[PBEsol+DMFT] Co1 Ir1 W2 in I4/mmm: largest lasting magnetic moment of any d shell in the paramagnetic regime = 0.089 μB, maximum equal-time d-shell moment = 1.453 μB, quasi-particle mass in units of the bare band mass = 1.128